Calculated properties

(110) slab in vacuum with 10 cation layers cleaved from bulk rock-salt ZnO (space group Fm-3m), 2 by 2 cell, each surface having taken up 3 H₂O for every 51 Å²; r2SCAN+rVV10 (remark: not checked against measurements); spacing between cation layers 1 and 2 (counted from the surface, mean of both faces) 1.625 Å; spacing between cation layers 2 and 3 (counted from the surface, mean of both faces) 1.470 Å; spacing between cation layers 3 and 4 (counted from the surface, mean of both faces) 1.527 Å; spacing between cation layers 4 and 5 (counted from the surface, mean of both faces) 1.494 Å; spacing between cation layers 5 and 6 (counted from the surface, mean of both faces) 1.516 Å
a free-standing (100) film of 3 cation layers cut from α-PbO2-type (Pbcn) SnO2, indexed on a 4.7 × 5.7 × 5.2 Å cell, bare; r2SCAN+rVV10 (remark: not checked against measurements); spacing between cation layers 1 and 2 (counted from the surface, mean of both faces) 2.328 Å